First-principles data

crystal, case, method, remark, result
CpNi(η³-C3H5)/SiH2I2 thermal ALD process for NiSi on Ni/Si-terminated NiSi(111), "doses: 10 Pa for 2 s then 100 Pa for 10 s, with 5 s purges", a mean-field microkinetic model on r²SCAN+rVV10//rev-vdW-DF2 (worse than guessing on published processes), "this model missed its lab check; the model has no sink for the precursor's carbon, so any that stays limits growth; no growth of NiSi, with solid C favoured; that may be false, as this functional puts deposition too far uphill", net Ni growth per cycle (300 °C) 0.027 atoms/nm²; net Si growth per cycle (300 °C) 0.054 atoms/nm²
"thermal ALD of NiSi2 on Si-terminated NiSi2(111) from NiCl2, then SiH2I2", "doses: 10 Pa for 2 s then 100 Pa for 10 s, with 5 s purges", a mean-field microkinetic model on optB88-vdW//rev-vdW-DF2 (worse than guessing on published processes), "this model missed its lab check; growth from the precursor alone may be false; some by-products' volatility is assumed; saturation is unsure, as dense layers rebuild the surface; no growth of NiSi2; that may be false, as this functional puts deposition too far uphill; not yet steady", net Ni growth per cycle (100 °C) 0.0060 atoms/nm²; net Si growth per cycle (100 °C) 0.00 atoms/nm²; net Ni growth per cycle (200 °C) 0.00 atoms/nm²; net Si growth per cycle (200 °C) -0.0066 atoms/nm²
"thermal ALD of Ni2Si on Ni-terminated δ-Ni2Si(100) (axes b < a < c) from Ni(tmeda)Cl2, then Si2H6", "doses: 10 Pa for 2 s then 100 Pa for 10 s, with 5 s purges, tmeda: tetramethylethylenediamine", a mean-field microkinetic model on RPBE//rev-vdW-DF2 (worse than guessing on published processes), "this model missed its lab check; growth from the precursor alone may be false; the model has no sink for the precursor's carbon, so any that stays limits growth; some by-products' volatility is assumed; the precursor may be bound too weakly, as this method favours another spin; saturation is unsure, as dense layers rebuild the surface; self-limited growth, off the film's composition; the amount may depend on the film's assumed reach", net Ni growth per cycle (100 °C) 17 atoms/nm²; net Si growth per cycle (100 °C) 34 atoms/nm²; net Ni growth per cycle (200 °C) 20 atoms/nm²; net Si growth per cycle (200 °C) 40 atoms/nm²; net Ni growth per cycle (300 °C) 20 atoms/nm²; net Si growth per cycle (300 °C) 40 atoms/nm²